B1WC gives Cd5ZnS4TeSe in Pm (remark: doubtful: it includes the strain energy of another functional's geometry) an energy of mixing from Cd5ZnS4Se2 and Cd5ZnS4Te2 in the Pmm2 structure of 0.664 meV/atom.